Ru deposition on an Ru(0001) substrate by thermal ALD with sequential exposures to Ru(CO)5 and then NH3, doses: 10 Pa for 2 s then 100 Pa for 10 s, with 5 s purges / a mean-field microkinetic model on rev-vdW-DF2 (worse than guessing on published processes) (remark: this model missed its lab check; the model has no sink for the precursor's carbon, so any that stays limits growth; unlimited, CVD-like growth from an endless supply of gas, with solid C favoured) / net Ru atom uptake per ALD cycle at 200 °C 1500 atoms/nm²